Calculated properties

Crystal, Symmetry, Method, Result
Pd2Zn6Al, C2/m, r2SCAN, unscreened Drude ħω_p 6.57 eV; minimum unscreened plasma energy over polarizations 6.23 eV; lowest plasmon frequency 13.11 eV; Q_LSP (−ε′/ε″) at 633 nm 0.40; α_s (opaque sample) 29 %; visible light transmittance of a 10 nm film 20 %
HfZr2Pt, "Imm2, #44", r2SCAN, worst-axis ρ_0λ 21.1 ×10⁻¹⁶ Ω m²
AlTi3N2 MAX phase, -, r2SCAN, average QTAIM atomic volume of Al 20.6 Å³; average QTAIM atomic volume of Ti 9.4 Å³; average QTAIM atomic volume of N 11.2 Å³
K8OI3Cl3, "R-3m, #166", r2SCAN+rVV10, number of 3p electrons per potassium atom in filled states 6.0; mean energy of the filled potassium 3p states measured from the valence band edge -13.73 eV; number of 2p electrons per oxygen atom in filled states 5.4; mean energy of the filled oxygen 2p states measured from the valence band edge -0.05 eV; number of 5p electrons per iodine atom in filled states 5.7; mean energy of the filled iodine 5p states measured from the valence band edge -2.35 eV
Mg7Au2Ga, "P3m1, #156", r2SCAN, zz component of the Ga electric-field-gradient tensor in its principal axis system 3.93 ×10²¹ V/m²; η_Q(Ga) 0.00; magnitude of C_Q(Ga) 16.3 MHz; highest zero-field quadrupole resonance frequency of the Ga nuclei 8.13 MHz
CuMgSbSe3, P21/m, r2SCAN, Fermi-level DOS including spin-orbit effects 0.19 per eV per atom
LaPt3Ga4, "P4/mmm, #123", r2SCAN, shear modulus G 24.4 GPa; E-modulus 68.7 GPa; Poisson's ratio σ 0.41; ρ_calc 11 g cm⁻³; K 128 GPa; universal anisotropy factor A_U 1.1
Cs3LiCr2Br9, P-3m1, r2SCAN+U+rVV10, first-neighbor distance r(Cr–Br) 2.54 Å; first-neighbor distance r(Li–Br) 2.74 Å; first-neighbor distance r(Cs–Br) 3.71 Å
MnCo, Imma, r2SCAN, Bader partial charge averaged over Mn sites 0.40 e; Bader partial charge averaged over Co sites -0.40 e
Rh12GaB6, "Im-3, #204", r2SCAN, computed bandgap energy 0.0 eV
TiTa2Ru5B2, "P4/mbm, #127", r2SCAN, Fermi-level DOS including spin-orbit effects 0.22 per eV per atom; atomisation energy per atom including spin-orbit effects 6.92 eV per atom
Fe2CoAl, "Immm, #71", r2SCAN, 3d-projected local density of states at the Fermi level per eV per iron atom 0.59; 3d-projected local density of states at the Fermi level per eV per cobalt atom 0.59; 3p-projected local density of states at the Fermi level per eV per aluminum atom 0.22
Y7Pt3, "P63mc, #186", r2SCAN, Bader partial charge averaged over Y sites 1.20 e; Bader partial charge averaged over Pt sites -2.81 e
Au6ZnIn, P4/mmm, r2SCAN, imaginary part of the interband dielectric function at 3 eV 8.6; imaginary part of the interband dielectric function at 5 eV 4.9
Y6SiS5, "C2/m, #12", r2SCAN, stiffness coefficient c46 25.6 GPa
C12H28Cl2CuN4O10, "P-1, #2", r2SCAN+rVV10 shifted to the HSE06 gap, direct optical absorption onset E_onset at 1 μm⁻¹ 4.69 eV; computed excess of the optical onset over the energy gap 1.04 eV; direct optical absorption onset E_onset at 10 μm⁻¹ 5.25 eV; direct absorption coefficient at 589 nm 0.00 per μm; theoretical maximum power conversion efficiency of a 0.5 μm thick solar cell from direct absorption 0.0 %
MnGe2Cl6, C2/m, r2SCAN+U+rVV10, computed direct band gap 3.30 eV
CsKNi(CN)4, C2/c, r2SCAN shifted to the HSE06 gap, direct optical absorption onset E_onset at 1 μm⁻¹ 5.20 eV; computed excess of the optical onset over the energy gap 0.02 eV; direct optical absorption onset E_onset at 10 μm⁻¹ 5.20 eV; direct absorption coefficient at 589 nm 0.00 per μm; theoretical maximum power conversion efficiency of a 0.5 μm thick solar cell from direct absorption 0.0 %
Ti5VC3, "C2/m, #12", r2SCAN, imaginary part of the interband dielectric function at 3 eV 13; imaginary part of the interband dielectric function at 5 eV 8.2
Tl3Tb2HoSe6, "C2/m, #12", r2SCAN+rVV10, "out-of-plane hole effective mass (⊥ ab) 0.16 m₀; b-axis hole mass m_h,b 0.44 m₀; m_h* along a 0.44 m₀"
Y2TaPd9, P4/mmm, r2SCAN, lightness (L*) 81; CIELAB a* 1; CIE 1976 b* coordinate 4; chroma C* 4
Fe2Nb2O7, C2/m, r2SCAN+U, zz component of the Fe electric-field-gradient tensor in its principal axis system 18.3 ×10²¹ V/m²; η_Q(Fe) 0.45; zz component of the Nb electric-field-gradient tensor in its principal axis system -3.55 ×10²¹ V/m²; η_Q(Nb) 0.70; magnitude of C_Q(Nb) 27.5 MHz; highest zero-field quadrupole resonance frequency of the Nb nuclei 4.40 MHz
BaSr2In9, "R-3m, #166", r2SCAN, Bader partial charge averaged over Ba sites 1.21 e; Bader partial charge averaged over Sr sites 1.30 e; Bader partial charge averaged over In sites -0.42 e
TaRhPd, I4mm, r2SCAN, unscreened Drude ħω_p 4.04 eV; minimum unscreened plasma energy over polarizations 3.45 eV; lowest plasmon frequency 11.55 eV; α_s (opaque sample) 49 %; visible light transmittance of a 10 nm film 24 %; width of the energy range where the principal components of Re ε differ in sign 0.00 eV